Compound	Case	Method	Remark	Result
glassy InGaZnO$_4$	In atom (bonded to 5 O; 3.97 Å from the defect) at interstitial H (charge +1; as a hydroxyl; nearest metals Ga at 2.3 Å, Ga at 2.4 Å, Zn at 2.6 Å, Zn at 2.6 Å and Ga at 2.9 Å)	LAK on r²SCAN geometries	such values missed their lab check, which had only other elements; a learned potential made the glass	¹¹⁵In nuclear quadrupole coupling constant (C_Q) -234 MHz
a-In-Zn-O (cation ratio In:Zn = 5:1)	In atom (bonded to 6 O; to 5 O without the defect; 2.32 Å from the defect) at an O vacancy (charge +2; the missing O was bonded to 4 In; nearest metals In at 2.1 Å, In at 2.2 Å, In at 2.3 Å, In at 2.3 Å and In at 3.4 Å)	r²SCAN	such values missed their lab check, which had only other elements; a learned potential made the glass; includes a lasting rearrangement of the glass	¹¹⁵In nuclear quadrupole coupling constant (C_Q) 279 MHz; EFG asymmetry parameter η 0.18
amorphous In-Ga-Zn oxide (In:Ga:Zn = 10:1:1)	In atom (neighbours O at 2.08, 2.13, 2.13 and 2.27 Å; H at 1.84 Å; nearest metal In at 3.31 Å; 1.84 Å from the defect) at an O vacancy holding one H (charge +1; as H on metal; the missing O was bonded to 4 In; nearest metals In at 2.1 Å, In at 2.2 Å, In at 2.3 Å, In at 2.6 Å and In at 3.5 Å)	r²SCAN	such values missed their lab check, which had only other elements; a learned potential made the glass	¹¹⁵In nuclear quadrupole coupling constant (C_Q) 72 MHz; EFG asymmetry parameter η 0.44
glassy In$_2$O$_3$	In atom (bonded to 5 O; 2.60 Å from the defect) at interstitial H (charge -1; as H on metal; nearest metals In at 2.0 Å, In at 2.0 Å, In at 2.6 Å, In at 2.8 Å and In at 3.4 Å)	r²SCAN	such values missed their lab check, which had only other elements; a learned potential made the glass; usually not the lowest form at this charge	¹¹⁵In nuclear quadrupole coupling constant (C_Q) 77 MHz; EFG asymmetry parameter η 0.52
amorphous In-Ga-Zn-O (In:Ga:Zn = 4:1:1)	In atom (bonded to 6 O; 3.92 Å from the defect) at an O vacancy holding one H (charge +1; as H on metal; the missing O was bonded to 3 In and 1 Zn; nearest metals Zn at 1.9 Å, In at 2.1 Å, In at 2.2 Å, In at 2.4 Å and In at 3.6 Å)	LAK on r²SCAN geometries	such values missed their lab check, which had only other elements; a learned potential made the glass	¹¹⁵In nuclear quadrupole coupling constant (C_Q) 145 MHz
amorphous In-Ga-Zn-O (In:Ga:Zn = 2:1:1)	In atom (bonded to 6 O; 3.06 Å from the defect) at interstitial H (charge +1; as a hydroxyl; nearest metals Zn at 2.4 Å, Ga at 2.5 Å, In at 2.6 Å, In at 2.7 Å and In at 2.7 Å)	LAK on r²SCAN geometries	such values missed their lab check, which had only other elements; a learned potential made the glass; the sign means little, as η is near 1	¹¹⁵In nuclear quadrupole coupling constant (C_Q) 176 MHz